Pca2₁ Hf0.5Zr0.5O2 with 6.25% Ce on the cation sites, (001) film, +1% biaxial strain, Hf15Zr15Ce2O64 SQS cell, homogeneous polarization switching via Pbcm with O crossing the cation planes; r²SCAN+rVV10 (remark: this method missed its lab check; real films switch at far lower fields); intrinsic coercive field from the maximum slope of the switching path, forward 14.9 MV/cm; intrinsic E_c from the steepest slope of the path (backward) 14.8 MV/cm